DFT results

| Formula | Space group | Case | measured | Method | Remark | Result |
|---|---|---|---|---|---|---|
| Ca2Ag5Zn5 | Pmmm | - | - | LDA | - | density of states within about 0.4 eV of the Fermi energy 0.429 states/eV per atom |
| tetragonal thallium monosulfide | I4/mcm | (101) face, 7.7-Å-thick slab | - | LDA | doubtful: it includes the strain energy of another functional's geometry | surface energy per unit area 0.48 J/m2 |
| NaHf2VF11 | C2/m | Br atom occupying a F lattice site (site 1 of 5), on 1 of 22 sublattice sites | - | GGA-PBEsol | - | ΔE_sub 3.65 eV |
| PdIn | Pm-3m | Sn substituting for Pd, 1 in 16 | - | MS-B86bl | - | density of states within about 0.4 eV of the Fermi energy 0.331 states/eV per atom |
| InAl5P5Sb | Cm | neutral Sb on the Al site (site 4 of 5), pure-element reservoirs, 36-atom supercell | - | r²SCAN | - | ΔE_f 2.56 eV |
| Ta3W2Fe | P4/mmm | - | - | r²SCAN | - | lattice parameter along the a axis 3.191 Å; cell length c 9.475 Å |
| RbInBiH | R3m | neutral Bi on the In site, pure-element reservoirs, 32-atom supercell | - | GGA-PBEsol | doubtful | ΔE_f 0.94 eV |
| Mg6NiO8 | Fm-3m | neutral vacancy on the Mg sublattice, simulation box of 30 atoms | - | GGA-PBEsol | - | total spin magnetic moment of the cell 2 Bohr magnetons; largest local magnetic moment (spin contribution) 0.268 Bohr magnetons |
| Cs2PdTeO6 | P-3m1 | neutral Cs vacancy, 30-atom cell, from the pure elements | - | r²SCAN | - | ΔE_f 5.76 eV |
| K2MgCoH6 | P-3 | neutral vacancy on the H sublattice, simulation box of 30 atoms | - | r²SCAN | - | density of states within about 0.4 eV of the Fermi energy 0.224 states/eV per atom |
| Al4Hf2ZrC6 | R-3m | neutral H interstitial, simulation box of 52 atoms | - | r²SCAN+SOC | - | density of states within about 0.4 eV of the Fermi energy 0.084 states/eV per atom |
| zinc-blende InSb | F-43m | Ta substituting for In, 1 in 16 | - | r²SCAN+D3(BJ) | - | total spin magnetic moment of the cell 2 Bohr magnetons; largest local magnetic moment (spin contribution) 1.214 Bohr magnetons |
| Ca3HfSn2N6 | C2/m | - | - | SevenNet-0 (machine-learned potential) | - | bulk modulus K 132 GPa |
| Ti2TaRu6Al3 | P-3m1 | neutral vacancy on the Ti sublattice, simulation box of 36 atoms | - | HSE | - | density of states within about 0.4 eV of the Fermi energy 0.481 states/eV per atom |
| 3R-silver indium oxide | - | - | band gap 2.0 eV | HSE | - | calculated energy band gap 1.62 eV |
| Y4C2Te | P2_1/m | neutral vacancy on the Te sublattice, pure-element reservoirs, 28-atom supercell | - | r²SCAN+D3(BJ) | - | ΔE_f 4.29 eV |